Computed values

Task: estimate the LDA result for Sc2InGa2N5 (Imm2) (remark: doubtful).
Answer: hole mass (harmonic mean over directions) 0.505 m_e

Task: estimate the LDA result for a free-standing 2D crystal of MnS2 (P-1) (thickness 1 layer).
Answer: hole mass (harmonic mean over directions) 1.777 m_e

Q: What does PBE+D3(BJ) give for ordered HfSe0.5S1.5 (Cm)?
A: The hole mass (harmonic mean over directions) is 0.391 m_e and the energy of mixing from HfS2 and HfSe2 in the P-3m1 structure is 1.514 meV/atom.

Task: estimate the optB88-vdW result for a free-standing 2D crystal of PtS2 (P-3m1) (3-layer-thick film).
Answer: hole mass (harmonic mean over directions) 1.048 m_e

Task: estimate the PBEsol result for Si3Ge2Sn (Imm2) (remark: doubtful: the gap is so narrow that the bands may be inverted).
Answer: hole mass (harmonic mean over directions) 0.121 m_e

Q: What does PBE give for CsRbCu2Hf2N4 (I-42m) (remark: doubtful: the gap is so narrow that the bands may be inverted)?
A: The hole mass (harmonic mean over directions) is 1.567 m_e.

Task: estimate the PBE result for In6AlGaN8 (Cm) (remark: doubtful).
Answer: hole mass (harmonic mean over directions) 0.687 m_e

Q: What does LDA give for a sheet of HfSSe (P3m1) (1 layer)?
A: The hole mass (harmonic mean over directions) is 0.184 m_e.

Q: What does r2SCAN give for LaBiAl2O6 (P4/mmm)?
A: The hole mass (harmonic mean over directions) is 1.156 m_e and the energy of mixing from LaAlO3 and BiAlO3 in the Pm-3m structure is -2.651 meV/atom.

Q: What does LDA give for Ga6AlInO12 (P1)?
A: The hole mass (harmonic mean over directions) is 3.342 m_e.

Q: What does vdW-DF-cx give for a free-standing 2D crystal of Hf3S4Se2 (Cm) (2-layer-thick film)?
A: The hole mass (harmonic mean over directions) is 0.210 m_e.

Q: What does r²SCAN+rVV10 give for InGaS2 (P-3m1)?
A: The hole mass (harmonic mean over directions) is 0.403 m_e.

Task: estimate the PBEsol result for HfZrSiN4 (I212121).
Answer: hole mass (harmonic mean over directions) 0.988 m_e

Task: estimate the PBEsol result for PdPt3Se4S4 (P-1) (remark: doubtful).
Answer: hole mass (harmonic mean over directions) 0.665 m_e

Q: What does LDA give for NaGeSiN3 (Cm)?
A: The hole mass (harmonic mean over directions) is 1.570 m_e.

Q: What does PBE+D3(BJ) give for Bi2ScSbS3Te3 (Cm)?
A: The hole mass (harmonic mean over directions) is 0.238 m_e and the energy of mixing from Bi2Sb2S3Te3 and Bi2Sc2S3Te3 in the Cm structure is -15.60 meV/atom.